Calculated properties

Task: estimate the RPBE result for Cl diffusion along the coincidence interface of Mo(001) with TiN(001) (8:9 heterointerface supercell, azimuthal angle 45°, misfit strain of -0.7% and -0.7% accommodated in TiN) (remark: the same calculation in r2SCAN missed its lab check; an idealized interface).
Answer: energy of Cl in the substitutional position above its ground-state configuration there 0.00 eV, energy of the Cl–vacancy complex on Mo sites above the most stable Cl configuration there 0.29 eV and ΔE of the Cl interstitial or interstitialcy vs. the most stable Cl configuration there 1.25 eV

Q: What does DFT-r2SCAN give for an O atom (bonded to 2 Ga and 1 Zn; 2.64 Å from the defect) at an O vacancy (charge +2; the missing O was bonded to 2 Ga and 1 Zn; nearest metals Zn at 2.4 Å, Ga at 2.5 Å, Ga at 2.8 Å, Ga at 2.9 Å and Zn at 3.3 Å) in a-GaZnO (Ga:Zn = 2:1) (remark: not checked against measurements; a learned potential made the glass; without the cell's charged background, about 0.2 eV higher per unit of positive charge; with the core hole its sign may differ)?
A: The initial-state O 1s binding energy relative to the average for oxygen in the defect-free film is 0.33 eV and the O 1s binding energy shift without final-state effects, relative to the same atom in the absence of the defect is 0.40 eV.

Q: What does r²SCAN on r²SCAN+rVV10 geometries give for an O atom (in C3NiO3; bonded to C; O-C 1.14 Å) of the adsorbed product of the step Ni(CO)4 → Ni(CO)3* + CO* on bare Rh(111) slab (surface concentration Γ = 1.01 nm⁻²) (remark: the product may have lower forms; a charge-transfer final state, so the main line may lie higher)?
A: The Bader charge of O with the core hole (hole charge included) is -0.70 e and the gain in QTAIM electron population of the adsorbate due to the core hole (exaggerates the charge transfer) is 0.90.

Task: estimate the HSEsol result for the Al_Si-Al_Si complex in β-silicon carbide (lowest-energy configuration for each charge state) (remark: not checked against measurements).
Answer: P_min (q = 0), lowest principal value of the elastic dipole tensor Pij (P > 0 for expansion) 0.7 eV, intermediate eigenvalue of the elastic dipole tensor in charge state 0 (positive for lattice expansion) 14.4 eV and P1 in the 0 charge state (elastic dipole principal values ordered P1 ≥ P2 ≥ P3, positive for dilatation of the crystal) 16.8 eV

Q: What does DFT-r2SCAN give for an unsupported 0.89-nm-thick nanosheet with (100) faces, made of TaC (tantalum carbide) [Fm3̄m, cubic] (4-layer slab at 300 K, current in the [011] direction) (remark: not checked against measurements)?
A: The Sharvin conductance per width GSh/W at a Fermi-level offset of -0.2 eV is 11.1 G₀/nm, the Sharvin conductance per width GSh/W at a Fermi-level offset of -0.1 eV is 11.4 G₀/nm, the Sharvin conductance per width GSh/W at a Fermi-level offset of +0.1 eV is 11.8 G₀/nm and the Sharvin conductance per width GSh/W at a Fermi-level offset of +0.2 eV is 12.0 G₀/nm.

Task: estimate the PBEsol on r²SCAN geometries result for Ru migration by the vacancy mechanism in IrSi [Pnma] (on Ir's site, paired with a vacancy of Ir, axes b < a < c) (remark: not checked against measurements; an upper bound; activation energies built on it missed their lab check).
Answer: activation energy for migration within the (100) plane 2.96 eV, upper bound on the migration barrier for three-dimensional diffusion 3.24 eV and E_saddle,max (solute hops) − E_min (solute–vacancy pair) 2.82 eV

Task: estimate the PBEsol on HSE06 geometries result for an O vacancy (charge 0; 1.6 Å into the amorphous SiO2 from the SiO2/HfO2 interface nearest the channel's upper face; nearest its centre are Si at 1.1 Å, Si at 1.3 Å and O at 2.1 Å) in a stack of HfO₂/SiO₂ (IL)/Si(001) (remark: atoms' shifts narrowly missed their lab check; one small model of the interface).
Answer: defect-induced Si 2p BE shift in the initial-state approximation (one atom, 3.8 Å from the defect center) 0.20 eV, defect-induced O 1s BE shift in the initial-state approximation (one atom, 3.8 Å from the defect center) -0.08 eV, defect-induced Hf 4f BE shift in the initial-state approximation (one atom, 3.9 Å from the defect center) -0.44 eV and defect-induced Hf 4f BE shift in the initial-state approximation (one atom, 4.0 Å from the defect center) 0.14 eV

Q: What does ωB97X-D3(BJ) give for the gas-phase protolysis PtH(CH3)(cod) + H2 → PtH2(cod) + CH4 (cod: 1,5-cyclooctadiene)?
A: The Pt-H distance (new bond, first product) is 1.59 Å, the Pt–H Mayer bond order in the first product (new bond) is 0.91, the net atomic charge of Pt in the first product by Hirshfeld partitioning is 0.17 e, the r_H–C (new bond in product 2) is 1.10 Å and the MBO(H–C) for the new bond in the second product is 1.00.